[r2SCAN meta-GGA] monoclinic Sr₃Ca₃Pt₃Ag₂Au (No. 5): heat of formation = -0.7 eV/atom
[DFT (PBEsol)] Ba2Zn (I4/mmm): heat of formation = -0.1 eV/atom